Ni3Sn-type Ti3In (0001) surface, 7.1 Å film by DFT (PBEsol) → mean distance to the nearest neighbour 2.849 Å, distance between the film's outermost nuclei 5.035 Å, shortest distance between two atoms 2.830 Å
Co3S4 (#141), neutral S(i) center, 28-atom cell, Co-rich by DFT (r2SCAN) (remark: doubtful: it includes the strain energy of another functional's geometry) → formation energy 4.1 eV
WVO4 (010) surface (#65), 3.4 Å film by DFT (PBE) → density of states within about 0.2 eV of the Fermi level 0.707 states/eV per atom, spin polarisation near the Fermi level 64.35 %, largest spin moment on one atom 1.634 μB
CuPt-ordered InGaAs2 (11-20) surface, 8.4 Å film by DFT-LDA → surface energy 0.6 J/m²
K2As2SnS6 (#147), neutral V(As) center, 33-atom cell, from the pure elements by PET-OMat-S (machine-learned potential) → formation energy 1.2 eV
Ba2Sn2Hf3ZrO12 (#8) by DFT (PBEsol) (remark: doubtful) → hole mass (harmonic mean over directions) 2.304 m_e
HfMoN2 (P-6m2), (11-20) surface, 8.9 Å film by DFT (PBE) (remark: doubtful: it includes the strain energy of another functional's geometry) → surface energy 1.4 J/m²
K2TaNbO6 (#123), neutral V(O) center (next to 2 Nb), 30-atom cell, from the pure elements by DFT (PBEsol) → formation energy 5.3 eV